Calculated properties

NiCo7Fe8 (space group P4/mmm) by MEAM (force field) => bulk modulus B 210 GPa
C (carbon), 2D sheet, +1% in-plane uniaxial strain perpendicular to the shortest lattice vector by PBEsol => distance between the outermost atomic planes 0.000 angstrom
CuAlTe2 (copper aluminium ditelluride) (space group P3m1) by MACE-MPA-0 (machine-learned potential) (remark: without LO-TO splitting) => top zone-centre optical mode 324 cm⁻¹
ordered SnGe1.5Si0.5N4 (space group C2), +2.4% isotropic strain within the (001) plane by PBE => V/N 12.9 A^3/atom
Hf2LuKO6 (space group Amm2), under 15 GPa by PBE => hole conductivity effective mass (directional harmonic mean) 1.518 mₑ
cadmoselite (cadmium(II) selenide) by mBJ => hole conductivity effective mass (directional harmonic mean) 0.424 mₑ [experiment: hole mass 0.6 m_e]
VCuCsO4 (space group P31c) by r2SCAN => magnetization M 0.14 μB/atom
ordered MoS0.5Se1.5, 2D sheet, in-plane εxx = εyy = +0.75% by GFN1-xTB (tight binding) => E_strain 1.097 meV per atom, mean in-plane 2D stress (positive = tensile) 0.715 N/m
PbGe9 (space group Imm2), -4.5% uniaxial deformation along [100] by PET-OMAD-S (machine-learned potential) => E_strain 13.32 meV per atom, uniaxial stress (+ tensile, − compressive) -3.882 GPa
CdI2-type stannic selenide, under 3 GPa by HSE06 => calculated min. direct gap 1.697 eV [experiment: SnSe2 (CdI2 type (C6), P-3m1) at ambient pressure: smallest direct gap 1.62 eV (direct transition, optical absorption)]
Mg2GeZnO4 (space group Amm2) by PBE => V/N 13.9 A^3/atom
ReMnSr2O6 (space group Fm-3m) by PBE+U => magnetization M 0.40 μB/atom [experiment: ReMnSr2O6 (double perovskite, P21/c): saturation moment per atom 0.28 μB (4.2 K, at 5 T)]
Mg3FeSi2O8 (space group Pmc21) by SCAN => largest on-site spin moment 3.660 Bohr magnetons
NbTaAlYO8 (space group P2), +1% uniaxial deformation along [010] by PBE => lattice constant a 4.806 angstrom, lattice parameter b 5.788 angstrom, cell length c 5.097 angstrom, crystallographic density Dx 6.065 g/cc, mean nearest-neighbour (NN) spacing 1.939 angstrom, shortest Y–neighbor distance in the first coordination shell 2.182 angstrom
Al3AsSb2 (space group P3m1) by PBE => electron effective mass m* 0.08 mₑ
MgTe3 (space group P-42_1m), -2% isotropic strain within the (001) plane by PBEsol => out-of-plane strain normal to (001) 2.108 %
AlAgCu2 (space group Fm-3m) by MACE-MPA-0 (machine-learned potential) (remark: without LO-TO splitting) => top zone-centre optical mode 229 cm⁻¹
ordered CdS0.25Se0.375Te0.375 (space group Pm) by PBEsol => enthalpy of formation -0.43 eV per atom
Hf3S5Se (space group P3m1) by PBE+D3(BJ) => V/N 22.0 A^3/atom
B2 AuMn (space group Pm-3m), -3% isotropic strain within the (111) plane by PBE => magnetization M 0.00 μB/atom
MoGe2 (molybdenum digermanide) (space group Pnma), +2% uniaxial deformation along [001] by PBE => average DOS within approximately ±0.4 eV of the Fermi level 0.165 states/eV per atom, E_strain 5.453 meV per atom, uniaxial stress (+ tensile, − compressive) 5.418 GPa
W2SSe3, sheet, +2% uniaxial strain in its plane, at right angles to a shortest lattice vector by PBE => electron effective mass m* 0.34 mₑ
Fe4N (space group Pm-3m), +1% uniaxial strain along [001] by revPBE => average DOS within approximately ±0.2 eV of the Fermi level 1.262 states/eV per atom, spin polarisation of the electronic states near the Fermi level -34.89 %, largest on-site spin moment 2.924 Bohr magnetons [experiment: unstrained Fe4N (E2_1 cubic, Pm-3m): ordered moment 2.98 μB (for Fe, 1a site)]
SnMoS2Se2 (space group P3m1) by LDA (remark: doubtful: it includes the strain energy of another functional's geometry) => enthalpy of formation -0.41 eV per atom